[r2SCAN+rVV10] otherwise H-covered Si(001)-2×1, with its top two layers of Ge, reaction B2H6(g) → BH3* + BH3(g) (dissociative adsorption) at the two atoms of one dimer (bare Ge and bare Ge), 2.36 nm² cell: bond distance of the new B-Ge bond in the product state = 2.30 Å
[r2SCAN+rVV10] bare Ge(100), with buckled dimers (p(2×2)), reaction B2H6 → B2H5* + H*, 1.28 nm² cell (remark: other bonds change too): product-state length of the newly formed B–Ge bond = 2.06 Å, product-state length of the newly formed H–Ge bond = 1.54 Å